Simulation summary

Compound & Symmetry & Method & Electronic density of states near the Fermi level (within about 0.2 eV) [states/eV per atom] & Average Fermi velocity [10⁵ m/s] \\
\hline
NiPtCuAl & #216 & GGA-PBE & 0.504 & 6.368 \\